## ordered Zr₀.₅Ti₀.₅O₂ (space group Pmma)
DFT-r2SCAN results
lowest Γ-point phonon frequency excluding acoustic modes (imaginary reported as negative): -167.3 1/cm
mean high-frequency relative permittivity: 5.002
static refractive index n(0) averaged over directions: 2.236
measured: Zr0.5Ti0.5O2 (Pbcn): refractive index 2.2 (film, at 500 nm)